Calculated properties

With DD-r2SCAN, we obtain for a pair made of C on the O site and interstitial H in monoclinic hafnium(IV) oxide (P2_1/c, monoclinic) (on the O site with 3 Hf neighbours at a mean 2.08 Å, net spin 0 μB at charge +1 and 1 μB at charge 0) (remark: it has rearranged away from the named sites; a lower electronic state was found; one charge is never the lowest (negative U); such values missed their lab check) an E_rel (q = +1, from the q = 0 geometry) of 2.34 eV.